Simulation summary

Task: estimate the r²SCAN result for tetragonal Co₄Lu₅Ge₁₀ (space group P4/mbm).
Answer: heat of formation -0.58 eV atom⁻¹